Computed values

WC-type MoP, -1.5% biaxial strain parallel to (11-20)
functional: r²SCAN
lowest zone-center optical phonon frequency (negative if imaginary): 413.1 1/cm

rhombohedral CsScTe2 (space group R-3m)
functional: PET-MAD-S 1.6 (machine-learned potential)
lowest zone-center optical phonon frequency (negative if imaginary): 57.85 1/cm
lattice thermal conductivity at 300 K, averaged over x, y and z: 2.502 W/m-K
basal-plane (⊥ c) lattice thermal conductivity at T = 300 K: 2.622 W/m-K
phonon thermal conductivity along the c-axis at 300 K: 2.264 W/m-K
lattice thermal conductivity (κxx + κyy + κzz)/3 at 300 K with one isotope per element: 2.524 W/m-K

orthorhombic Mo2RuNi (space group Cmmm)
functional: MACE-MPA-0 (machine-learned potential)
lowest zone-center optical phonon frequency (negative if imaginary): 74.99 1/cm

rock salt AgCl (space group Fm-3m), +1.6% [111] uniaxial strain, lateral dimensions fixed
functional: r²SCAN
lowest zone-center optical phonon frequency (negative if imaginary): 107.1 1/cm
average ε∞: 4.477
isotropically averaged refractive index n(λ → ∞): 2.116
double refraction (ne − no): 0.010
experiment: unstrained AgCl (Fm-3m): electronic permittivity = 3.97, refractive index = 2.07 (printed as n_e)